Calculations on RhCu in P4/nmm with r²SCAN yield a DOS at the Fermi level of 0.88 per eV per atom. Calculations on Ag2SiTe3 in P2_1/c, monoclinic with r2SCAN+rVV10 yield a pressure derivative of the band gap of -80.8 meV/GPa, a theoretical volumetric deformation potential of the energy gap of 2.82 eV, a theoretical direct band gap deformation potential ∂Eg,dir/∂ln V of 0.31 eV and a bulk modulus under hydrostatic loading of 34.9 GPa. With r2SCAN+rVV10, we obtain for Fr2NaGdI6 in Fm-3m, cubic a saturation magnetization of 0.18 T. Calculations on Na3PaPu2Se6 in C2/m, monoclinic with r2SCAN+rVV10 yield a ρλ along the worst axis of 559 ×10⁻¹⁶ Ω m² and a transport spin polarisation of 100 %. With r²SCAN, we obtain for the 121Sb Mössbauer spectrum of Y5SbS4 in Immm, orthorhombic an antimony isomer shift referenced to InSb of 1.63 mm/s, a nuclear quadrupole coupling constant of antimony of 1.73 mm/s, a principal component of the electric field gradient at the antimony site of -3.94 ×10²¹ V/m² and an EFG asymmetry parameter η at the Sb site of 0.50. Calculations on K3NiO2 in P4_12_12, tetragonal with r²SCAN yield a bulk modulus K of 27 GPa. With r2SCAN+rVV10, we obtain for KInAs in C2/m, monoclinic an electron band mass of 0.27 m_0. With r2SCAN+SOC, we obtain for As2Se2S in R3m, rhombohedral a spin-splitting energy ΔE (VB) of 36 meV, a conduction-band split-off energy of 0.29 eV, a spin-splitting energy ΔE (CB) of 19 meV and a CB spin-splitting coefficient α of 0.68 eV Å. Calculations on C18H14Cl2N2Pd in C2/c, monoclinic with r2SCAN+rVV10 yield an unsigned quadrupole coupling constant (QCC) of Cl of 36.6 MHz and a highest zero-field quadrupole resonance frequency of the Cl nuclei of 18.4 MHz. Calculations on RaMn2Sb2 in I4/mmm, tetragonal with r2SCAN+rVV10 yield a principal component of the electric field gradient at the radium site of -5.97 ×10²¹ V/m², an EFG asymmetry parameter η at the Ra site of 0.00, a principal component of the electric field gradient at the manganese site of 1.54 ×10²¹ V/m², an EFG asymmetry parameter η at the Mn site of 0.00, an unsigned quadrupole coupling constant (QCC) of Mn of 12.3 MHz and a highest zero-field quadrupole resonance frequency of the Mn nuclei of 3.69 MHz. Calculations on Hf3TiCu2 in P4mm, tetragonal with r²SCAN yield a bulk modulus K of 127 GPa. With r²SCAN, we obtain for Tm3Co2Ge4 in C2/m, monoclinic an E_f of -0.72 eV per atom.